Computed values

According to r2SCAN+rVV10 with PBEsol's Born charges and ε∞, Ti-site-substituted SrTiO₃ in the perovskite structure (1 Hf per 4 f.u.) ((001) film, +1% biaxial strain, space group P1, pseudocubic axes with a ≤ b, single domain, T = 0 K, constant strain) (remark: this method missed its lab check; for one orientation of the dopants; the cell is polar, so this may be a frozen ferroelectric's response; omits the quantum motion that keeps real SrTiO3 non-polar) has an isotropic average of the static dielectric tensor of 63.7, a static ε_r perpendicular to the film surface of 58.1, a static dielectric tensor component ε_aa of 63.8, a static dielectric tensor component ε_bb of 69.1 and a static permittivity parallel to the c axis of 58.1.

According to r2SCAN+rVV10, the polar Pca2₁ phase of Hf₀.₅Zr₀.₅O₂ with 3.12 cat.% Ca and compensating vacancies on 1.56% of O sites ((111) film, in-plane biaxial strain +3%, a single quasi-random Zr₁₆Hf₁₅CaO₆₃ configuration) (remark: not checked against measurements) has a mean static dielectric constant at fixed strain of 28.2, a through-thickness static dielectric constant at fixed strain of 26.9, an orientationally averaged ε_∞ of 4.82, a clamped static relative permittivity along a (long axis) of 22.0, an ε_22(0), electronic plus ionic, at fixed strain of 30.0 and a static dielectric tensor component ε_33 at fixed strain, with 3 along the polar axis c of 32.7.

At the r2SCAN+rVV10 level, m-Hf₀.₅Zr₀.₅O₂ (space group P21/c) with substitutional La at 12.5% and Ge at 6.25% of cation sites plus charge-compensating vacancies at 3.12% of O sites (no applied stress, one SQS realization with cell contents Hf₁₃Zr₁₃La₄Ge₂O₆₂) shows a mean static dielectric constant at fixed strain of 20.1, a smallest principal component of the clamped static dielectric tensor of 17.0, a middle principal static relative permittivity at fixed strain of 21.4 and a largest principal static dielectric constant at fixed strain of 21.9.

At the DFT-LDA level, Mg-doped m-ZrO₂ (P21/c), 3.12 cat% Mg, with 1.56% compensating O vacancies (ε_xx = ε_yy = -1% referred to the polar phase's (001) plane, this phase's own lowest-energy orientation, one SQS realization, Zr₃₁MgO₆₃) (remark: not checked against measurements) shows a mean static dielectric constant at fixed strain of 18.5, a clamped static out-of-plane κ for the long axis along the film normal and the 2-fold axis in the film plane of 15.7, an orientationally averaged ε_∞ of 5.23, a smallest principal component of the clamped static dielectric tensor of 15.6, a middle principal static relative permittivity at fixed strain of 19.5 and a largest principal static dielectric constant at fixed strain of 20.3.

According to r2SCAN+rVV10, Pb-doped m-HfO₂ (P21/c), 9.38 cat% Pb, with 4.69% compensating O vacancies (no applied stress, one SQS realization with cell contents Hf₂₉Pb₃O₆₁) has a mean static dielectric constant at fixed strain of 19.4, a smallest principal component of the clamped static dielectric tensor of 16.7, a middle principal static relative permittivity at fixed strain of 20.5 and a largest principal static dielectric constant at fixed strain of 20.9.

At the HSE06 hybrid DFT level, Sc-doped m-ZrO₂ (P21/c), 12.5 cat% Sc, with 3.12% compensating O vacancies (no applied stress, one SQS realization with cell contents Zr₂₈Sc₄O₆₂) shows a mean static dielectric constant at fixed strain of 18.7, a smallest principal component of the clamped static dielectric tensor of 16.2, a middle principal static relative permittivity at fixed strain of 19.5 and a largest principal static dielectric constant at fixed strain of 20.3.

According to DFT (PBEsol), the polar Pca2₁ phase of Hf₀.₅Zr₀.₅O₂ with 3.12 cat.% Ba and compensating vacancies on 1.56% of O sites ((111) film, in-plane biaxial strain +1%, a single quasi-random Zr₁₆Hf₁₅BaO₆₃ configuration) (remark: not checked against measurements) has a mean static dielectric constant at fixed strain of 25.7, a through-thickness static dielectric constant at fixed strain of 24.8, an orientationally averaged ε_∞ of 5.30, a clamped static relative permittivity along a (long axis) of 22.5, an ε_22(0), electronic plus ionic, at fixed strain of 27.6 and a static dielectric tensor component ε_33 at fixed strain, with 3 along the polar axis c of 26.9.

At the DFT (PBEsol) level, Pca2₁ HfO₂ with Y on 6.25% and Ta on 6.25% of the cation sites ((001) film, in-plane biaxial strain +2%, a single quasi-random Hf₂₈Y₂Ta₂O₆₄ configuration) (remark: not checked against measurements) shows a mean static dielectric constant at fixed strain of 25.8, a through-thickness static dielectric constant at fixed strain of 25.3, an orientationally averaged ε_∞ of 5.15, a clamped static relative permittivity along a (long axis) of 22.0, an ε_22(0), electronic plus ionic, at fixed strain of 30.2 and a static dielectric tensor component ε_33 at fixed strain, with 3 along the polar axis c of 25.3.

At the HSE06 hybrid DFT level, monoclinic (P21/c) HfO2 with Ga on 9.38% of the cation sites and P on 9.38% of the cation sites (stress-free, one quasi-random Hf26Ga3P3O64 cell) shows a mean static dielectric constant at fixed strain of 17.2, a smallest principal component of the clamped static dielectric tensor of 14.6, a middle principal static relative permittivity at fixed strain of 16.1 and a largest principal static dielectric constant at fixed strain of 20.7.

According to DFT-LDA, monoclinic (P21/c) ZrO2 with Ti on 6.25% of the cation sites (stress-free, one quasi-random Zr30Ti2O64 cell) has a mean static dielectric constant at fixed strain of 20.6, a smallest principal component of the clamped static dielectric tensor of 16.4, a middle principal static relative permittivity at fixed strain of 21.5 and a largest principal static dielectric constant at fixed strain of 23.8.

At the DFT-LDA level, monoclinic (P21/c) HfO2 with Sc on 6.25% of the cation sites and compensating vacancies on 1.56% of the O sites (clamped to the polar phase's (001) plane at -1% biaxial strain, in its own lowest orientation, one quasi-random Hf30Sc2O63 cell) (remark: not checked against measurements) shows a mean static dielectric constant at fixed strain of 16.8, a clamped static out-of-plane κ for the long axis along the film normal and the 2-fold axis in the film plane of 14.4, an orientationally averaged ε_∞ of 4.97, a smallest principal component of the clamped static dielectric tensor of 14.1, a middle principal static relative permittivity at fixed strain of 17.7 and a largest principal static dielectric constant at fixed strain of 18.5.

At the r2SCAN meta-GGA level, the polar Pca2₁ phase of HfO₂ with 6.25 cat.% Sr and compensating vacancies on 3.12% of O sites ((001) film, in-plane biaxial strain -2%, a single quasi-random Hf₃₀Sr₂O₆₂ configuration) (remark: not checked against measurements) shows a mean static dielectric constant at fixed strain of 20.3, a through-thickness static dielectric constant at fixed strain of 22.3, an orientationally averaged ε_∞ of 4.62, a clamped static relative permittivity along a (long axis) of 18.5, an ε_22(0), electronic plus ionic, at fixed strain of 20.2 and a static dielectric tensor component ε_33 at fixed strain, with 3 along the polar axis c of 22.3.

At the DFT (PBEsol) level, rock-salt MgO ((111) film at -1% biaxial strain, space group R-3m, pseudocubic axes a ≤ b ≤ c, single domain at 0 K and fixed strain) (remark: not checked against measurements; r2SCAN+rVV10 misses the rise in permittivity seen in real (Be,Mg)O films) shows an isotropic average of the static dielectric tensor of 9.63, a static ε_r perpendicular to the film surface of 9.65, a static dielectric tensor component ε_aa of 9.63, a static dielectric tensor component ε_bb of 9.63 and a static permittivity parallel to the c axis of 9.63.

According to DFT (PBEsol), polar orthorhombic (Pca21) HfO2 with Si on 6.25% of the cation sites ((001) film at +1% biaxial strain, one quasi-random Hf30Si2O64 cell) (remark: not checked against measurements; the polar phase is strongly distorted) has a mean static dielectric constant at fixed strain of 25.5, a through-thickness static dielectric constant at fixed strain of 27.1, an orientationally averaged ε_∞ of 5.01, a clamped static relative permittivity along a (long axis) of 19.9, an ε_22(0), electronic plus ionic, at fixed strain of 29.4 and a static dielectric tensor component ε_33 at fixed strain, with 3 along the polar axis c of 27.1.

According to r2SCAN meta-GGA, polar orthorhombic (Pca21) Hf0.5Zr0.5O2 with Gd on 6.25% of the cation sites and compensating vacancies on 1.56% of the O sites ((111) film at -3% biaxial strain, one quasi-random Hf15Zr15Gd2O63 cell) (remark: not checked against measurements) has a mean static dielectric constant at fixed strain of 23.7, a through-thickness static dielectric constant at fixed strain of 24.9, an orientationally averaged ε_∞ of 4.82, a clamped static relative permittivity along a (long axis) of 19.8, an ε_22(0), electronic plus ionic, at fixed strain of 23.8 and a static dielectric tensor component ε_33 at fixed strain, with 3 along the polar axis c of 27.5.

At the r2SCAN+rVV10 level, Mg-doped m-Hf₀.₅Zr₀.₅O₂ (P21/c), 3.12 cat% Mg, with 1.56% compensating O vacancies (ε_xx = ε_yy = +3% referred to the polar phase's (111) plane, this phase's own lowest-energy orientation, one SQS realization, Zr₁₆Hf₁₅MgO₆₃) (remark: not checked against measurements) shows a mean static dielectric constant at fixed strain of 19.6, a clamped static out-of-plane κ for a long axis about 55° and a 2-fold axis about 55° to the film normal, the normal lying in the obtuse angle of 20.1, an orientationally averaged ε_∞ of 4.78, a smallest principal component of the clamped static dielectric tensor of 16.3, a middle principal static relative permittivity at fixed strain of 20.6 and a largest principal static dielectric constant at fixed strain of 22.0.